DFT results

Crystal; System; Method; Remark; O 1s XPS binding energy referred to the vacuum level of the surface before adsorption and calibrated to a single measured peak [eV]; O 1s CLS relative to the substrate component [eV]
α-cristobalite SiO2(101) with 4.9 single silanols per nm²; "O atom (in C4H8O; bonded to C, and to Si of the surface) of reacted butanal (turned into C4H9O2 (with OH from the slab, on Si)), coverage 0.61 per nm²"; HSE06 ΔSCF on r2SCAN+rVV10 geometries; "its lab check passed, but had no case like this; other products may be lower"; 537.77; -0.19